First-principles data

BaGe₂O₅ (Cmce) / an optimally tuned hybrid with spin-orbit coupling / calculated energy band gap: 4.91 eV